compound  system  theory  intrinsic atomic orbital (IAO) charge of the departing oxygen [e]
TS2 of the aqueous NbO(OH)2-ONbO(OH)2 + HF + H3O⁺ reaction (Nb–O cleavage, cluster model of Nb2O5)  3 further explicit waters, etchant at 1 mol/L, its parts already together, a path on which the metal first binds the new group; at this point: Nb-O breaks  ωB97M-V/SMD//B3LYP-D4  -0.63